the reaction CHCHCHCC* + O* → CCHCHCC* + OH* on Mo(111)
functional: harmonic transition-state theory on RPBE//rev-vdW-DF2
log10 of the forward rate constant in site⁻¹ s⁻¹ at 200 °C and unit coverages: 6.2
log10 of the forward rate constant in site⁻¹ s⁻¹ at 300 °C and unit coverages: 7.4
log10 of the forward rate constant in site⁻¹ s⁻¹ at 400 °C and unit coverages: 8.3
log₁₀(k_−1/s⁻¹), reverse step, per site with θ = 1 for each reacting adsorbate, T = 300 °C: 10.8

*CH3C(O)CC(CH2)O → *CH3C(O)CC(CH)O + *H over Ir(211)
functional: harmonic transition-state theory on RPBE//rev-vdW-DF2
log10(k_1/s⁻¹), forward step, T = 200 °C: 5.5
log10(k_1/s⁻¹), forward step, T = 300 °C: 6.8
log10(k_1/s⁻¹), forward step, T = 400 °C: 7.7
log₁₀(k_−1/s⁻¹), reverse step, per site with θ = 1 for each reacting adsorbate, T = 300 °C: 4.9

scission of a ring bond in cyclo[CCCH2CH2CCCH2CH]*, yielding CCH2CH2CCCH2CHC*, on Ru(0001)
functional: harmonic transition-state theory on RPBE//rev-vdW-DF2
log10(k_1/s⁻¹), forward step, T = 200 °C: 8.7
log10(k_1/s⁻¹), forward step, T = 300 °C: 9.4
log10(k_1/s⁻¹), forward step, T = 400 °C: 9.9
log₁₀ of the backward rate constant k_b (s⁻¹) at 300 °C: -0.4

*BH3 → *BH2 + *H over Rh(111)
functional: harmonic transition-state theory on rev-vdW-DF2
remark: this method missed its lab check on barriers
log10(k_1/s⁻¹), forward step, T = 200 °C: 13.0
log10(k_1/s⁻¹), forward step, T = 300 °C: 13.1
log10(k_1/s⁻¹), forward step, T = 400 °C: 13.1
log₁₀(k_−1/s⁻¹), reverse step, per site with θ = 1 for each reacting adsorbate, T = 300 °C: 11.1
log10 of the reaction probability per incident gas molecule at 300 °C: 0.0

the reaction Ru(CO)3* → Ru(CO)2* + CO* on Ru/Si-terminated CsCl-type RuSi(110)
functional: harmonic transition-state theory on rev-vdW-DF2
remark: this method missed its lab check on barriers
log10(k_1/s⁻¹), forward step, T = 200 °C: 5.8
log10(k_1/s⁻¹), forward step, T = 300 °C: 7.0
log10(k_1/s⁻¹), forward step, T = 400 °C: 7.9
log₁₀(k_−1/s⁻¹), reverse step, per site with θ = 1 for each reacting adsorbate, T = 300 °C: 5.2

the reaction CH3NCH* → CH2NCH* + H* on Hf/N-terminated HfN(100)
functional: harmonic transition-state theory on r2SCAN+rVV10//rev-vdW-DF2
remark: the same calculation in rev-vdW-DF2 missed its lab check on barriers; the program warned about an electronic state
log10(k_1/s⁻¹), forward step, T = 200 °C: 1.9
log10(k_1/s⁻¹), forward step, T = 300 °C: 3.8
log10(k_1/s⁻¹), forward step, T = 400 °C: 5.1
log₁₀(k_−1/s⁻¹), reverse step, per site with θ = 1 for each reacting adsorbate, T = 300 °C: 5.4